| Compound | Symmetry | Functional | Colour CIELAB (L*) | Colour CIELAB (a*) | Colour CIELAB (b*) | Colour CIELAB (C*) |
|---|---|---|---|---|---|---|
| In5Ni2Y4 | P2/m, #10 | DFT (r2SCAN) | 77 | 2 | 4 | 5 |
| As2Cu2LiLu | P-3m1, #164 | DFT (r2SCAN) | 73 | 2 | 0.00 | 2 |
| Ag2Al3Y2 | Cmcm, #63 | DFT (r2SCAN) | 77 | -3 | 8 | 9 |
| C2N3OTi6 | C2/m, #12 | DFT (r2SCAN) | 73 | 12 | 31 | 33 |
| AuCa2Ge4Zn3 | P-4m2, #115 | DFT (r2SCAN) | 75 | 3 | -4 | 5 |
| Ba2PPd | P2_1/m, #11 | r2SCAN+rVV10 | 66 | 5 | -1 | 5 |
| IrRhTe4 | P2/m, #10 | r2SCAN+rVV10 | 77 | 0.00 | -2 | 2 |
| Ag2InSnSr | Imm2, #44 | DFT (r2SCAN) | 80 | -7 | -3 | 7 |